Within r2SCAN+rVV10, the reaction O-Si(OEt)3* + H → O-Si(OEt)2(OCHMe)* + H2 (hydrogen abstraction by a radical; following O-H* + Si(OEt)4 → O-Si(OEt)3* + EtOH; the grafted Si is bonded to one O of the surface) on α-cristobalite SiO₂(101) slab with 4.9 single Si–OH groups per square nanometer of surface (simulation box cross-sectional area: 1.63 nm2) is found to have a ZPE contribution to E_a (from the adsorbed state) of -0.08 eV, a ΔZPE‡ relative to the separated reactants of -0.08 eV and a zero-point energy correction to the reaction energy (separated reactants to separated products) of -0.13 eV.
Within r2SCAN+rVV10, the etch step (*Si)2(*SiCl)SiCl + HF(g) → (*Si)2(*SiCl)SiF + HCl(g) (HF replacing Cl) on silicon (100) surface in the 2×1 reconstruction with one chlorine atom at each end of every dimer (simulation box with 1.18 nm² in-plane area) is found to have a zero-point vibrational energy (ZPVE) correction to the barrier height from the adsorbed state of -0.07 eV, a ZPE correction to E_TS (referenced to the separated reactants) of -0.05 eV, a ZPE correction to the reactant adsorption energy of 0.02 eV and a zero-point energy correction to the reaction energy from separated reactants to separated products of -0.04 eV.
Within r2SCAN+rVV10, the reaction SiCl4(g) → SiCl3* + Cl* (dissociative adsorption) at neighbouring atoms of two dimers in one row (bare Ge and bare Ge) on otherwise H-terminated Si(001)-(2×1) (slab model with a 2.36 nm² lateral cell) is found to have a ZPE(TS) − ZPE(adsorbed state) of -0.01 eV, a zero-point correction to E_TS, with the separated reactants as the zero of energy of 0.00 eV, a zero-point energy correction to the adsorption energy before reaction of 0.01 eV and a ΔE_ZPE of the product state, referenced to the separated reactants of 0.02 eV.